According to PBE0, tetragonal Hg3SSe2 (#119) (remark: doubtful: the run may have ended in a false, metastable or unconverged electronic or spin state) has a theoretical E_gap of 0.33 eV.
According to PBEsol, ZrWN2 (P-6) (-1% biaxial strain in the (0001) plane) has a theoretical E_gap of 0.00 eV.
According to SevenNet-0 (machine-learned potential), orthorhombic CsGeI2Br (#47) (-1.6% (001) biaxial strain) has a volume per atom of 39.7 Å3/atom.
At the PET-OMAD-S (machine-learned potential) level, monoclinic IrCoSi2 (#4) (-1.2% uniaxial deformation along [001]) shows a total energy per atom referenced to zero strain of 0.998 meV atom⁻¹ and a σ_uniaxial (tensile > 0) of -2.199 GPa.
According to PET-OMat-S (machine-learned potential), TaNiSi (F-43m) (remark: without LO-TO splitting) has a top zone-centre optical mode of 302 cm^-1.
According to PBE+D3(BJ), monoclinic ordered WS1.25Se0.75 (#6) (Pm configuration, 46% heteroatomic pairs) has a relative energy taking the Pm atomic ordering with 25% unlike-species pairs as zero of -1.211 meV atom⁻¹.
According to PET-MAD-S 1.6 (machine-learned potential), monoclinic NbTi5O12 (#12) (-2.4% (001) biaxial strain) has a volume per atom of 10.3 Å3/atom.
According to PBEsol, CaHCl (P63/mmc) (remark: without LO-TO splitting) has a top zone-centre optical mode of 1091 cm^-1.
According to r2SCAN, trigonal Al3PAsSb (#156) (P = 8 GPa) has a lowest optical-branch frequency at the BZ center (negative for an imaginary mode) of 49.62 cm^-1.
At the PBE level, monoclinic HfVO4 (#4) (magnetic ordering: ferromagnetic) shows an E_f of -2.81 eV atom⁻¹.
According to r2SCAN, trigonal YScAl2O6 (#164) has an E_f of -3.58 eV atom⁻¹.
At the PBE level, rhombohedral NaBiTi2O6 (#146) (P = 4 GPa) shows an average electron effective mass of 1.21 m_0.
According to r2SCAN+D4, a 2D form of NaGaSSe (in the InGaSSe lattice) (remark: doubtful) has a work function φ of 5.50 eV.
According to PBEsol, ZnCdGeSiO6 (R3) (+3% uniaxial strain along [0001]) has a total energy per atom referenced to zero strain of 4.130 meV atom⁻¹ and a σ_uniaxial (tensile > 0) of 3.927 GPa.
At the Stillinger-Weber (force field) level, orthorhombic Hg7SSe6 (#44) shows a VRH shear modulus G of 19.48 GPa, an E_VRH of 52.14 GPa, a Poisson's ratio from the Hill-averaged bulk and shear moduli of 0.338, a longitudinal sound speed in the polycrystalline material of 3.120 km s⁻¹, a S-wave velocity of the polycrystalline material of 1.543 km s⁻¹ and a ΘD (elastic) of 170.5 K.
According to PET-OMat-S (machine-learned potential), monoclinic TiSiC2 (#6) has an E_f of -0.11 eV atom⁻¹.
At the PBEsol level, Ge11Si (Cm) (-0.5% biaxial strain in the (010) plane) (remark: doubtful: the gap is so narrow that the bands may be crossed or inverted) shows a theoretical E_gap of 0.12 eV.
At the PBE level, trigonal Al3AsSb2 (#156) (-3% uniaxial deformation along [11-20]) shows a total energy per atom referenced to zero strain of 6.929 meV atom⁻¹ and a σ_uniaxial (tensile > 0) of -2.661 GPa.
At the MACE-MPA-0 (machine-learned potential) level, rhombohedral ordered Sn0.4Si0.6C (#160) (+3% (10-10) biaxial strain) shows a total energy per atom referenced to zero strain of 24.28 meV atom⁻¹ and an average in-plane normal stress (+ tensile, − compressive) of 9.698 GPa.
At the PBE+D3(BJ) level, a 2D form of Sb2S3 shows an average electron effective mass of 0.20 m_0.
According to LDA, monoclinic TaVSi4 (#3) ((001) biaxial strain, ε∥ = +3%, ε⊥ = 0) (remark: doubtful) has a total energy per atom referenced to zero strain of 35.68 meV atom⁻¹.
At the PBE level, orthorhombic SnHfSe4 (#65) (remark: doubtful: it includes the strain energy of another functional's geometry) shows an E_f of -0.65 eV atom⁻¹.
At the GW (G₀W₀@PBE) level, Ga4Al2P3Sb3 (P-4m2) (+2.4% uniaxial strain along [110]) shows a theoretical E_gap of 0.75 eV.
According to PET-OMat-S (machine-learned potential), Cs2RbBiF6 (Fm-3m) (+1.6% biaxial strain in the (001) plane, other dimensions held) has a total energy per atom referenced to zero strain of 2.457 meV atom⁻¹ and an average in-plane normal stress (+ tensile, − compressive) of 0.939 GPa.
According to PET-OMAD-S (machine-learned potential), orthorhombic Ba2CaNb3O9 (#65) (-1% uniaxial deformation along [100]) has a total energy per atom referenced to zero strain of 0.842 meV atom⁻¹ and a σ_uniaxial (tensile > 0) of -1.972 GPa.
At the PET-OMat-S (machine-learned potential) level, Ga6BSi2 (P-62m) shows a volume per atom of 16.5 Å3/atom.
At the SevenNet-0 (machine-learned potential) level, trigonal RuNi3Si2 (#164) shows a VRH shear modulus G of 24.69 GPa, an E_VRH of 71.37 GPa, a second-order elastic constant C11 of 280.5 GPa, a second-order elastic constant C12 of 232.7 GPa, a second-order elastic constant C13 of 163.2 GPa and a second-order elastic constant C33 of 281.9 GPa.
According to LDA, MoVSe4 (P-6m2) (-2.25% biaxial strain in the (0001) plane) has a largest local spin magnetic moment μ_spin of 0.622 Bohr magnetons.
According to PBEsol+SOC, tetragonal ordered Ta0.5Nb0.5Al3 (#123) (+1% (001) biaxial strain) has a near-Fermi-level density of states (DOS, window half-width ≈ 0.2 eV) of 0.135 states/eV per atom.
According to r2SCAN, calcite-type InBO3 (R-3c) has a ρ of 5.474 g/cm3, a mean NN distance of 1.538 Å, a unit cell dimension a of 4.850 Å, a lattice constant c of 15.51 Å and an average of the 6 shortest interatomic distances from the In site of 2.174 Å. Measurements on InBO3 (R-3c) find a = 4.823, c = 15.456 Å (calcite type).
At the LDA+U level, monoclinic Ca3MnO4 (#12) (+0.5% (010) biaxial strain) shows a theoretical E_gap of 2.38 eV.
According to LDA, monoclinic ordered SnS1.75Se0.25 (#8) (+1% uniaxial deformation along [001]) has a theoretical E_gap of 0.67 eV.